Within HSE, Cd$_4$MgHgSe$_4$Te$_2$ (Pmm2) (external pressure of 6 GPa) is found to have a volume of 27.7 Å³/atom.